First-principles data

Q: What does r2SCAN+rVV10 give for CaAuP [P6$_{3}$/mmc]?
A: The energy of formation is -1.00 eV per atom.

Q: What does optB88-vdW give for Sc2CCl2 [R-3m]?
A: The energy of formation is -1.80 eV per atom.

Task: estimate the r2SCAN meta-GGA result for Hf$_{3}$GeO$_{8}$ [I$\bar{4}$2m].
Answer: energy of formation -3.30 eV per atom

Q: What does r2SCAN meta-GGA give for MgNb$_{4}$Sn$_{2}$Ge [I4/mcm]?
A: The energy of formation is -0.25 eV per atom.

Task: estimate the r2SCAN+rVV10 result for L21 MgNi$_{2}$Sb.
Answer: energy of formation -0.21 eV per atom

Q: What does r2SCAN meta-GGA give for Li2CaGeO4 [I-42m]?
A: The energy of formation is -2.45 eV per atom.

Task: estimate the r2SCAN+rVV10 result for RbLuZnTe$_{3}$ [Cmcm].
Answer: energy of formation -1.23 eV per atom

Q: What does r2SCAN meta-GGA give for CdSe (cadmium(II) selenide) [Fm$\bar{3}$m]?
A: The energy of formation is -0.66 eV per atom.
As measured, CdSe (α (hexagonal), P63mc) has a formation enthalpy of -136 kJ/mol (298 K).

Task: estimate the HSE06+D3 result for CuAlS$_{2}$ (copper aluminum sulfide) [Cm].
Answer: energy of formation -0.91 eV per atom

Q: What does r2SCAN meta-GGA give for C14 Laves phase KAg$_{2}$?
A: The energy of formation is 0.01 eV per atom.

Q: What does r2SCAN+rVV10 give for InAlWO6 [P312]?
A: The energy of formation is -2.42 eV per atom.

Task: estimate the r2SCAN meta-GGA result for Na2LiAlH6 [Fm-3m].
Answer: energy of formation -0.31 eV per atom

Q: What does GGA-PBE give for Pa2O5 [C2/c]?
A: The energy of formation is -3.51 eV per atom.

Q: What does r2SCAN+rVV10 give for Rb$_{3}$PSe$_{4}$ [Pnma]?
A: The energy of formation is -1.06 eV per atom.

Task: estimate the GGA-PBEsol result for BaLaCuO$_{4}$ [I4mm].
Answer: energy of formation -2.26 eV per atom

Task: estimate the r2SCAN+rVV10 result for CsBeBN$_{2}$ [Fmmm].
Answer: energy of formation -1.04 eV per atom